DFT results

Q: What does PW91 give for an antimony-for-tin substitution (next to 1 Si and 3 Sn) in Sn2GeSi [#160] (1 in 14)?
A: The density of states within about 0.4 eV of the Fermi energy is 0.224 states/eV per atom.

Task: estimate the optB86b-vdW result for the (111) surface of fluorite-type CoSi2 [Fm-3m] (15.5 Å film).
Answer: density of states within about 0.2 eV of the Fermi energy 0.468 states/eV per atom

Q: What does r2SCAN0 give for a neutral cesium-site vacancy (12-fold site) in cesium scandium vanadium oxide Cs3ScV2O8 [#164] (28-atom cell)?
A: The cell spin magnetic moment is 1 μB and the maximum local spin moment is 0.148 μB.

Task: estimate the PBEsol result for a neutral Ni vacancy (next to 4 Mn, 6 Ni and 2 Pt) in Mn2PtNi5 [P4/mmm] (32-atom cell).
Answer: cell spin magnetic moment 36.06 μB and maximum local spin moment 3.170 μB

Q: What does PBE give for a silicon-for-aluminum substitution (next to 6 Al, 2 Cu and 3 Ni) in intermetallic NiCuAl3 [#156] (1 in 18) (remark: doubtful)?
A: The density of states within about 0.4 eV of the Fermi energy is 0.218 states/eV per atom.

Task: estimate the HSE03 result for wurtzite HgTe (10-10) [#186] (8.0 Å film).
Answer: IP 5.17 eV
Measurements on HgTe (F-43m) find an ionisation energy of 5.5 eV (photoelectric threshold).

Task: estimate the BLYP+D3(BJ) result for the (010) face of rubidium thallium telluride RbTlTe [#62] (5.1 Å film).
Answer: theoretical minimum vertical band gap 1.609 eV

Q: What does r²SCAN give for a neutral selenium-on-sulfur antisite in SnGeSSe [#160] (28-atom cell, from the pure elements)?
A: The E_f is 0.03 eV.

Q: What does r2SCAN+D4 give for an isolated sheet of In4Ga2Se5S [#8] (2 layers) (remark: doubtful)?
A: The electron affinity (EA) is 4.29 eV.

Q: What does PBE+D3(BJ) give for the lead tin iodide PbSnI6 [#146]?
A: The bulk modulus B0 is 12 GPa.

Q: What does PBE give for SnGe4Si4C3 [#8]?
A: The mass density is 4.532 g/cm3, the avg. NN distance rNN is 2.032 Å, the lattice parameter along the a axis is 13.66 Å, the length of lattice vector b is 3.553 Å, the lattice parameter c is 8.783 Å and the β (conventional cell) is 106.6 deg.

Task: estimate the PBE result for a neutral oxygen interstitial in barium palladium oxide Ba2PdO3 [#71] (30-atom cell).
Answer: maximum displacement of a host atom from its unrelaxed position 0.243 Å

Task: estimate the PET-OMAD-S (machine-learned potential) result for the (11-20) surface of PbSnSSe [R3m] (6.3 Å film).
Answer: surface energy per unit area 0.52 J m-2

Q: What does PBEsol give for a neutral arsenic-on-indium antisite (site 3 of 3) in In3Al3PAs5 [#156] (36-atom cell, from the pure elements) (remark: doubtful: it includes the strain energy of another functional's geometry)?
A: The E_f is 1.39 eV.

Task: estimate the revPBE+D3(BJ) result for rhombohedral LaGaO3 (11-20) (11.1 Å film).
Answer: IP 5.97 eV

Task: estimate the PBEsol result for ilmenite-type CdSnO3 (0001) (10.0 Å film).
Answer: IP 6.45 eV

Q: What does PBE give for the (010) surface of CdPbO2 [P21/m] (4.0 Å film)?
A: The IP is 4.98 eV.

Q: What does r²SCAN give for Si substituting for As in Rb3As [P63/mmc] (1 in 6)?
A: The ΔE_sub is 2.90 eV.

Q: What does r2SCAN+rVV10 give for the (101) face of lithium magnesium nitride LiMgN [#131] (11.5 Å film)?
A: The electron affinity (EA) is 1.81 eV.

Task: estimate the r²SCAN result for Hg substituting for Al (11-fold site) in Cu2Al3 [P-3m1] (under +1.6% of biaxial strain in the (0001) plane, 1 in 27).
Answer: density of states within about 0.4 eV of the Fermi energy 0.251 states/eV per atom

Q: What does PET-OMat-S (machine-learned potential) give for a gallium-for-tin substitution (site 1 of 2) in intermetallic AuSn2 [#61] (1 in 16)?
A: The ΔE_sub is 0.03 eV.

Task: estimate the PBEsol result for a neutral nitrogen-site vacancy (site 4 of 8) in SiGe5N8 [#6] (28-atom cell, from the pure elements).
Answer: E_f 2.72 eV

Q: What does r²SCAN give for the (11-20) face of aluminum oxide Al2O3 [#148] (9.6 Å film)?
A: The IP is 7.63 eV.

Task: estimate the LDA result for GeS [#160].
Answer: highest Gamma-point phonon wavenumber of the calculated cell 186.6 1/cm